DFT results

crystal; symmetry; system; theory; remark; result
otherwise H-covered GaN(0001); -; "reaction NH3(g) + CH3* → NH2* + CH4(g) (exchange with a surface group; the molecule's H atom bonds to the surface group's C atom, and the rest of the molecule stays on the surface) at a surface Al atom next to Ga, H on three top atoms in four, a neighbouring Ga bears H, 1.05 nm² cell"; ωB97M-V//r²SCAN+rVV10; not checked against measurements; "activation barrier (from the adsorbed state) 1.39 eV; transition-state energy (relative to the separated reactants) -0.62 eV; reverse barrier (from the adsorbed products) 0.80 eV"
near-interface Si_C centre for SiO2 on the polar faces of 4H-SiC, interface model 3; -; in 4H-SiC at a depth of 3.8 Å from its Si-face (0001) interface with SiO2 (no. 1), 4 Si in the site's first shell; hybrid DFT (HSE06); "one site in one model; one charge is only metastable; this method missed its lab check"; "vertical level above valence band of 4H-SiC (charge +2 to +1) 0.23 eV; relaxation energy after the vertical transition (charge +2 to +1) 0.56 eV; mass-weighted displacement ΔQ between the charge states (+2/+1) 2.3 amu^½ Å"
HfSiO4; I41/amd; B on Si's site next to a vacancy of O, charge +2, spin 1/2, about Cs symmetry, nucleus: O with 1 Si at 1.63 Å and 2 Hf at 2.09 to 2.40 Å, 2.57 Å from the atom with the most spin, mean of 2 alike; r²SCAN on HSE06 geometries; -; "quadrupole coupling eQVzz/h of ¹⁷O 3.02 MHz; net spin on the atom (in its Voronoi cell) 0.079 electrons"
hydroxylated m-HfO2(001) (7.6 μ-OH per nm²); -; "band of the antisymmetric Hf-O stretch of OH bonded to two Hf (mixed with the bend of OH bonded to two Hf; symmetric Hf-O stretch of OH bonded to two Hf; 3 modes per cell) at the reacting site before the step O-H* + MoO2Cl2 → O-MoO2Cl* + HCl, simulation cell of 1.1 nm²"; rev-vdW-DF2; "not checked against measurements; less sure, as it couples to atoms that were held"; infrared intensity (per cell, field normal to the surface) 16 km/mol
wurtzite gallium nitride; -; Cd_Ga–Ca_Ga complex, μ_tot(q = -1) = 1 μB, μ_tot(q = -2) = 0 μB, q = -2 in a metastable atomic configuration; HSE06 + one-dimensional multiphonon theory; "the pair isn't bound at some charges; from an extrapolated curve; other routes probably dominate; such values missed their lab check badly, and real capture can be far faster"; "direct multiphonon capture cross-section at 300 K (hole capture at charge -2) 6.1e-17 cm²; direct multiphonon capture cross-section at 150 K (hole capture at charge -2) 3.7e-17 cm²; direct multiphonon capture cross-section at 450 K (hole capture at charge -2) 1.4e-16 cm²; direct multiphonon capture coefficient at 300 K (hole capture at charge -2) 6.1e-10 cm³/s; activation energy of the capture cross-section near 300 K (hole capture at charge -2) 0.04 eV"
loss of one O atom from adsorbed O3 to the Ru(0001) surface, leaving O2* and O*, at a C2H5 precoverage of 2.9 per nm²; -; A = 1.02 nm²; r²SCAN+rVV10//rev-vdW-DF2; "the same calculation in rev-vdW-DF2 missed its lab check on clean surfaces' barriers; the layer rearranges into a higher form than its reference, and a lower one may exist; the search may have missed a lower arrangement of the layer; no saddle, as the path falls straight to the products; a reactant or product has no intact minimum"; energy of the proposed path's top relative to the gas-phase reactant -3.45 eV
disilicon dinitride oxide (Si2N2O); Cmc21; vanadium substitutional on Si, charge -1, spin 1, about C1 symmetry, nucleus: N with 2 Si at 1.67 Å and 1 V at 1.95 Å, 1.95 Å from the atom with the most spin; DD-PBE0 on HSE06 geometries; -; "isotropic ¹⁴N hyperfine coupling a -4.32 MHz; axial ¹⁴N hyperfine coupling b (A∥ = a + 2b) 0.20 MHz; net spin on the atom (in its Voronoi cell) 0.028 electrons"
AlN(10-10), with one NH2 on each top Al and one H on each top N; -; reaction N-H* + SiH2(NEt2)2 → N-SiH2(NEt2)* + HNEt2 (first ligand exchange), 0.93 nm² cell; rev-vdW-DF2//r²SCAN+rVV10; not checked against measurements; "adsorption energy before reaction (negative if bound) -0.68 eV; reaction energy (from the separated reactants to the separated products) -0.19 eV; reaction energy (from the separated reactants to the separated products, at the best site found) -0.40 eV; reaction energy (from the separated reactants to the adsorbed products, before desorption) -0.67 eV; desorption energy of the gaseous product 0.48 eV"
(101)-oriented α-cristobalite SiO2 with a single-silanol surface concentration of 4.9 × 10¹⁴ cm⁻²; -; Cl atom (bonded to 2 Al) of intact adsorbed [AlMe2Cl]2, surface coverage 0.61 nm⁻²; r²SCAN on r²SCAN+rVV10 geometries; partly dissociated, with a bond stretched by over 18%; "Bader charge of Cl (ground state) -0.85 e; Bader charge of Cl (with the core hole, counting its charge) -0.06 e; adsorbate's gain of Bader electrons with the core hole (which overstates the charge transfer) 0.07"
the aqueous cleavage of the Si-O bond of SiF3-OAl(OH)2(H2O) (a cluster model of a silicate of Al) by OH⁻; -; 3 further explicit waters, etchant at 1 mol/L, associative path; ωB97M-V/C-PCM//B3LYP-D4; "this method missed its lab check; includes the metal's uptake of water; the metal may hold too few waters; forms with a further bridge, which can be much lower, were left out"; "Gibbs energy of the third intermediate relative to the separated reactants (adduct, 25 °C) -84.8 kJ/mol; Gibbs energy of the product complex relative to the separated reactants (25 °C) -75.1 kJ/mol"
baddeleyite (zirconia); -; Ti_Zr–Sc_Zr complex, charge 0, spin 1/2, about C1 symmetry, nucleus: O with 3 Zr at 2.04 to 2.18 Å, 2.9 Å from the atom with the most spin; hybrid DFT (HSE06); a lower, rearranged state exists; "principal ¹⁷O hyperfine value (smallest in size) 0.55 MHz; principal ¹⁷O hyperfine value (middle in size) 0.90 MHz; principal ¹⁷O hyperfine value (largest in size) -14.2 MHz; core-polarization part of the isotropic ¹⁷O hyperfine coupling 4.12 MHz"
amorphous InGaZnO4 cooled from the melt at 3 K/ps; -; "Zn atom (bonded to 4 O; 3.46 Å from the defect) at interstitial H (charge -1; as H on metal; nearest metals Ga at 1.8 Å, In at 1.9 Å, Ga at 2.6 Å, In at 2.8 Å and Zn at 3.5 Å)"; DFT (r2SCAN); "not checked against measurements; a learned potential made the glass; usually not the lowest form at this charge; includes a lasting rearrangement of the glass; without the cell's charged background, about 0.2 eV higher per unit of positive charge; with the core hole its sign may differ"; "initial-state Zn 1s binding-energy shift (relative to its element's mean in the defect-free film) -0.01 eV; initial-state Zn 1s binding-energy shift (relative to the same atom without the defect) 0.06 eV"
reaction Ir(MeCp)(chd)* → Ir(MeCp)* + chd* on Ir(211) precovered with 5.5 H per nm²; -; 1.82 nm² cell, chd: 1,3-cyclohexadiene; RPBE//rev-vdW-DF2; the clean surface's value is doubtful; energy of the transition state less that on the clean surface, both relative to the gas 1.46 eV
OsAl; Pm-3m; unsupported (110) film with a thickness of 0.85 nm, made, 4-atomic-layer-thick film; DFT (r2SCAN); -; "relaxed interlayer spacing (layers 1 and 2 from the top) 2.121 Å; relaxed interlayer spacing (layers 2 and 3 from the top) 2.092 Å; relaxed interlayer spacing (layers 3 and 4 from the top) 2.121 Å"
α-gallium oxide; R-3c; Re_Ga defect; DFT (r2SCAN); -; "Bader charge of the Re atom (defect charge +4) 3.11 e; Bader charge of the Re atom (defect charge +3) 2.86 e; Bader charge of the Re atom (defect charge +2) 2.59 e; Bader charge of the Re atom (defect charge +1) 2.27 e"
ordered Hf0.5Zr0.5O2; Pc; Ge_Hf defect, total magnetic moment 1 μB for q = +1 and 0 μB for q = 0; DD-r²SCAN + one-dimensional multiphonon theory with HSE06 coupling; "the host also self-traps holes; from an extrapolated curve; near or past the s-wave limit, so it only shows fast capture; such values missed their lab check badly, and real capture can be far faster"; direct multiphonon capture cross-section at 300 K (hole capture at charge 0) 2.6e-14 cm²
Sn-O bond-breaking step in wet etching of SnO2 (modeled by the Sn(OH)3-OSn(OH)3 cluster) by liquid water; -; pure-water hydrolysis, 4 explicit water molecules added; ωB97M-V/C-PCM//B3LYP-D4; "this method missed its lab check; includes the metal's uptake of water; the metal may hold too few waters; forms with a further bridge, which can be much lower, were left out"; "Gibbs energy of the reactant complex relative to the separated reactants (25 °C) -110.1 kJ/mol; Gibbs energy of the transition state relative to the separated reactants (Sn-O breaks and H transfer, 25 °C) -61.5 kJ/mol; Gibbs energy of the product complex relative to the separated reactants (25 °C) -81.4 kJ/mol"
rutile-type TiO2 with 2 Zn and 4 Sb substituted on the Ti sublattice per 12-formula-unit cell; -; lowest arrangement found, stress-free, space group Cmmm; r²SCAN+rVV10; not checked against measurements; largest displacement of O from its ideal site 0.10 Å
isolated Co adatom on Al(111) with 25% Si in the top layer; -; -; RPBE; "the same calculation in r2SCAN+rVV10 missed its lab check on metal adatoms; the adatom is metastable, as it's lower once it enters or rearranges the surface; it's partly embedded in the top layer; the added element's arrangement is assumed"; adsorption energy from the free atom (negative if bound) -4.267 eV
diamond (carbon); -; Va_C–O_C complex, charge +1, spin 1/2, about Cs symmetry, nucleus: C with 3 C at 1.49 to 1.51 Å, 2.66 Å from the atom with the most spin; hybrid DFT (HSE06); may be spin-contaminated; "isotropic ¹³C hyperfine coupling a -130 MHz; axial ¹³C hyperfine coupling b (A∥ = a + 2b) -43.1 MHz; net spin on the atom (in its Voronoi cell) -0.422 electrons; net s spin on the atom (in its PAW sphere) -0.026 electrons; net p spin on the atom (in its PAW sphere) -0.244 electrons"
Zn/Zr co-substituted wurtzite AlN with cation-site fractions of 8.33% Zn and 8.33% Zr; -; (0001) film, +1% biaxial strain, one Al40Zn4Zr4N48 SQS, lowest-barrier unconstrained switching path found, 48 f.u.; r²SCAN+rVV10; not checked against measurements; switching barrier 80.6 meV per formula unit
clean (100) surface of TiN; -; one impact of a neutral 25 eV Cl atom, normal incidence, on a line 1.08 Å from N at the top and 1.12 Å from Ti 0.2 Å below the top, slab at 0 K, depth measured down from the highest host atom, negative above it; r²SCAN molecular dynamics; "the total energy wasn't well conserved; one trajectory, not a mean"; "kinetic energy of the slab (at 224.3 fs) 7.36 eV; kinetic energy of the slab (at 350.3 fs) 7.07 eV"
rutile GeO2; P42/mnm; Ag on Ge's site, charge +1, atom: Ge with 6 O at 1.86 to 1.90 Å, 3.5 Å from the defect; r²SCAN ΔSCF; such values missed their lab check; "core-level Ge 2p binding-energy shift (relative to the perfect crystal) 0.23 eV; initial-state part of the Ge 2p shift (relative to the perfect crystal) 0.28 eV; final-state (screening) part of the Ge 2p shift (relative to the perfect crystal) -0.05 eV"
corundum (alumina); -; N_O–Ge_Al complex, charge -1, spin 1/2, about C1 symmetry, nucleus: O with 3 Al at 1.81 to 1.94 Å and 1 Ge at 2.20 Å, 2.2 Å from the atom with the most spin; hybrid DFT (HSE06); this charge is never the stable one; net p spin on the atom (in its PAW sphere) 0.038 electrons
zb-GaN:Fe with Fe on 4.17% of cation sites; -; zero external stress, random alloy modelled by one Ga46Fe2N48 SQS; DFT (r2SCAN); the same calculation in HSE06 missed its lab check; calculated band gap (counting any defect levels) 1.88 eV
glassy WO3; -; reaction W-O + H2O → W-OH + H-O of one molecule with one W-O bond, site selected as typical, W–O distance 1.94 Å, first shell of 6 O for the attacked W and 2 W for the leaving O, W–O–W = 121°; transition-state theory on r²SCAN+rVV10; "not checked against measurements; a learned potential made the glass; other bonds change too; its cells are open ones, with large voids; may be several orders of magnitude too high; the search is unsure in glasses with a metal; the highest of 2 saddles; includes the molecule's move from another atom, where it may react more easily; rough, as the saddle's unstable mode wasn't resolved; a higher saddle may lie on the way; no tunnelling or back reaction"; log10 of the rate constant in s⁻¹ (once the molecule is beside the bond, 25 °C) -13.0
H-capped Si(110) (every first-layer Si bearing a single H); -; ordered monolayer of the alkyne C6H10 (Si-H* + R-C≡CH → Si-CH=CHR*, R = butyl), surface density 3.19 molecules per nm², 2 in each cell; optB88-vdW on rev-vdW-DF2 geometries; "this kind of calculation missed its lab check; such changes were mostly too negative"; change in work function on coating (the step in the vacuum level, with no band bending) -0.75 eV
zinc telluride (ZnTe); F-43m; sodium interstitial at the Zn-core 30-degree Shockley partial, Burgers vector 1/6⟨112⟩, line along ⟨110⟩, glide plane (111), core structure: glide set, unreconstructed, one defect per 17.3 Å of line; DFT (r2SCAN); "not checked against measurements; includes the potential of a charged line, which depends on the cell"; transition level above the bulk valence band (+1/-1, at the core) 0.67 eV
O vacancy with extra F near the Ga-terminated GaAs(001)/Al2O3 interface; -; 0.1 Å into the amorphous Al2O3 from interface 1, the upper cation-terminated (001) face of GaAs against Al2O3; DFT (r2SCAN); "one site in one model; one charge is only metastable; the same calculation in HSE06 missed its lab check"; "transition level above valence band of GaAs (+1/0) 1.55 eV; transition level above valence band of GaAs (+1/-1) 0.91 eV"
orthorhombic Hf0.5Zr0.5O2(100) on amorphous SiO2; -; "added N atom (bonded to 1 O at 1.49 Å, 1 Zr at 2.02 Å and 1 Hf at 2.14 Å; 0.6 Å into the orthorhombic Hf0.5Zr0.5O2 from the interface) at an O vacancy with added N (charge +1; 0.6 Å into the orthorhombic Hf0.5Zr0.5O2 from the interface) in a stack"; PBEsol ΔSCF on HSE06 geometries; "atoms' shifts narrowly missed their lab check; one small model of the interface; the alloy is an ordered stand-in; includes a wider rearrangement of the stack"; core-level N 1s binding energy (from the valence band maximum of orthorhombic Hf0.5Zr0.5O2, calibrated to one measured line) 396.00 eV
SiH3Cl* → SiH2Cl* + H* on Si-terminated NiSi2(111) with 15.6 Si/nm² preadsorbed; -; A = 1.15 nm²; r²SCAN+rVV10//rev-vdW-DF2; the same calculation in rev-vdW-DF2 missed its lab check on clean surfaces' barriers; "activation barrier from the adsorbed reactant 0.82 eV; energy of the transition state relative to the gas-phase reactant 0.55 eV; energy of the transition state less that on the clean surface, both relative to the gas 0.29 eV"
reactant complex of the gas-phase protolysis MgCp2 + CH3OH → Mg(CH3O)Cp + CpH; -; spin singlet; PBE0-D3(BJ)//ωB97X-D3(BJ); not checked against measurements; enthalpy at 298 K relative to the separated reactants -39.4 kJ/mol